DFT results

Compound  Space group  System  Method  Remark  Result
CHCHCHCHCHC adsorbed on Ni(111)  -  -  rev-vdW-DF2  -  minimum adsorbate–surface C–Ni distance 1.83 Å; d_max(C-C) within the adsorbate 1.46 Å
clean (111) surface of platinum  -  one impact of a neutral 4 eV Xe atom, 45° off normal, 0 K slab, initial line of flight 1.72 and 1.99 Å from two Pt atoms of the top layer, depth z positive into the slab from the outermost host atom  r²SCAN molecular dynamics  one trajectory, not a mean  lattice kinetic energy of the slab at time 172.7 fs 0.63 eV; lattice kinetic energy of the slab at time 244.7 fs 0.43 eV; lattice kinetic energy of the slab at time 304.7 fs 0.55 eV; lattice kinetic energy of the slab at time 364.7 fs 0.67 eV; lattice kinetic energy of the slab at time 424.7 fs 0.51 eV; lattice kinetic energy of the slab at time 466.7 fs 0.41 eV
tetragonal BTO  P4mm  chlorine in an interstitial position, at the chemical-potential limit giving the lowest formation energy, Δμ(Cl) = -1.52 eV (elemental reference)  r²SCAN with HSE06 band edges  the perfect host is probably unstable at 0 K; a lower state may be missing; not checked against measurements  defect formation energy ΔH_D,q (q = 0, E_F = E_V) 6.49 eV
Σ7 (0001) twist grain boundary in hcp Ru  -  -  r²SCAN  not checked against measurements  work of separation of the interface 4.52 J m⁻²
bare Mo(110)  -  C atom (bonded to H and 2 C, and to 3 Mo of the surface; one of 2 alike) of intact adsorbed (benzene)(1,3-cyclohexadiene)ruthenium, coverage 0.89 per nm²  r²SCAN ΔSCF on r²SCAN+rVV10 geometries  not checked against measurements; partly dissociated, with a bond stretched by over 18%  core-level C 1s binding-energy shift (relative to C bonded to H, 2 C and Ru in gaseous Ru(C6H6)(chd), 1.41, 1.42 and 2.24 Å from its heavy neighbours, after adding the adsorbate-free surface's work function) -1.24 eV; initial-state part of the C 1s shift (relative to C bonded to H, 2 C and Ru in gaseous Ru(C6H6)(chd), 1.41, 1.42 and 2.24 Å from its heavy neighbours, after adding the adsorbate-free surface's work function) 1.32 eV; final-state (screening) part of the C 1s shift (relative to C bonded to H, 2 C and Ru in gaseous Ru(C6H6)(chd), 1.41, 1.42 and 2.24 Å from its heavy neighbours, after adding the adsorbate-free surface's work function) -2.56 eV
elementary step C2H2_ad → 2 CH_ad on Rh(111) with a B precoverage of 23.8 × 10¹⁴ atoms/cm²  -  slab cell with a surface area of 1.01 nm²  r²SCAN+rVV10//rev-vdW-DF2  the same calculation in rev-vdW-DF2 missed its lab check on clean surfaces' barriers; the layer has a lower arrangement that the search missed; the surface itself rearranges; counts from the reactant's rearranged layer; the top may be too high, as its layer is in a higher form than the reactant's; the slab's lower magnetic state isn't used  apparent activation energy relative to the gas-phase reactant -2.48 eV
quartz (silicon dioxide)  P3221  vacancy on the silicon sublattice paired with lithium in an interstitial position, charge -2, spin 1/2, about C1 symmetry, nucleus: Li with 4 O at 1.79 to 1.89 Å, part of the defect, 1.89 Å from the atom with the most spin  PBEsol on HSE06 geometries  HSE06, which gave the structure, may spread the hole too far  ⁷Li isotropic hyperfine coupling constant -3.60 MHz; dipolar HFCC A_dip of ⁷Li (A∥ = A_iso + 2A_dip) 2.06 MHz; nuclear quadrupole coupling constant of lithium-7 -0.23 MHz; Voronoi spin population of the atom -0.003 electrons
the 180° domain wall on (21-30) in wurtzite LiI  -  an IDB* with a kink every 2½ cells, whose step moves those kinks  r²SCAN+rVV10  not checked against measurements; small changes of the gap are unreliable  theoretical E_gap (of a single domain, on the supercell's k-mesh) 5.04 eV; theoretical E_gap (with the walls, on the supercell's k-mesh) 5.00 eV; upward shift of the valence band top from its single-domain position 0.04 eV; conduction band minimum relative to that of a single domain 0.01 eV
amorphous Ga-Zn oxide (Ga:Zn = 2:1)  -  O atom (bonded to 2 Ga and 1 Zn; 3.87 Å from the defect) at an O vacancy holding one H (charge -1; as H on metal; the missing O was bonded to 3 Ga; nearest metals Ga at 1.4 Å, Ga at 1.6 Å, Ga at 2.2 Å, Ga at 3.4 Å and Zn at 3.4 Å)  r²SCAN  not checked against measurements; a learned potential made the glass; metals trap two of the electrons, and in HSE06 such forms are almost never as stable as charge +1; without the cell's charged background, about 0.2 eV higher per unit of positive charge; with the core hole its sign may differ  initial-state oxygen 1s core-electron binding energy minus its mean value in the film without defects -0.05 eV; initial-state oxygen 1s core-electron binding energy minus that of the same atom without the defect -0.17 eV
Ir (iridium)  Fm-3m  free-standing 0.89 nm thick (111) film, decomposed using atomic-sphere projections, conduction along [10-1] at 300 K, film of 4 atomic planes  r²SCAN  -  fraction of the ballistic conductance carried by layer 1 from the top 27.4 %; fraction of the ballistic conductance carried by layer 2 from the top 22.6 %
dissociative attachment process e + HfCl4(AsH3) → Cl⁻ + HfCl3(AsH3) in the gas phase  -  -  ωB97M-V//ωB97X-D3(BJ)  not checked against measurements  reaction threshold energy from thermochemistry at 0 K 1.53 eV
zinc-blende GeSi  F-43m  Fe on Si's site  HSE  a further charge may be stable; a charge may not be stable; this method missed its lab check  lower limit of the stable charge states -2 e